- LaPt2InSi (P4/nmm): r²SCAN N(EF) 0.60 per eV per atom
- monoclinic Rb3VO(CO3)(O2)2 (Cm, no. 8): r²SCAN single-crystal elastic constant C11 39.4 GPa, single-crystal elastic constant C12 17.5 GPa, single-crystal elastic constant C13 19.4 GPa, single-crystal elastic constant C22 47.9 GPa, single-crystal elastic constant C23 25.7 GPa, single-crystal elastic constant C33 50.8 GPa